First-principles data

When TiMoP (P6̄2m) is calculated with r²SCAN, the average QTAIM atomic volume of Ti is 9.8 Å^3, the average QTAIM atomic volume of Mo is 16.0 Å^3 and the average QTAIM atomic volume of P is 17.0 Å^3.

When La2Co5B4 (C2/m) is calculated with r²SCAN, the average QTAIM atomic volume of La is 19.5 Å^3, the average QTAIM atomic volume of Co is 12.7 Å^3 and the average QTAIM atomic volume of B is 8.9 Å^3.

We ran r²SCAN on L12 TaRh₃ and found that its average QTAIM atomic volume of Ta is 12.1 Å^3 and its average QTAIM atomic volume of Rh is 15.2 Å^3.

We ran r²SCAN+rVV10 on Li₂HgGeSe₄ (I4̄2m) and found that its average QTAIM atomic volume of Li is 3.6 Å^3, its average QTAIM atomic volume of Hg is 27.1 Å^3, its average QTAIM atomic volume of Ge is 15.7 Å^3 and its average QTAIM atomic volume of Se is 35.8 Å^3.